First-principles data

When SrHfPt (P4/nmm) is calculated with DFT-r2SCAN, the Re ε_r at 633 nm wavelength is 3.9 and the imaginary permittivity ε″ at 633 nm is 19.
We ran DFT-r2SCAN on ThRh3 (Pm-3m) and found that its Re ε_r at 633 nm wavelength is -16 and its imaginary permittivity ε″ at 633 nm is 18.
When Sc₂Ni₃Ga (P6₃/mmc) is calculated with DFT-r2SCAN, the Re ε_r at 633 nm wavelength is -9.0 and the imaginary permittivity ε″ at 633 nm is 26.
When Pa₂H₅ (Ibam) is calculated with DFT-r2SCAN, the Re ε_r at 633 nm wavelength is -6.1 and the imaginary permittivity ε″ at 633 nm is 12.